crystal  symmetry  functional  magnetic moment per atom [Bohr magnetons per atom]
monoclinic MnReF6  C2/m  r2SCAN+U  0.2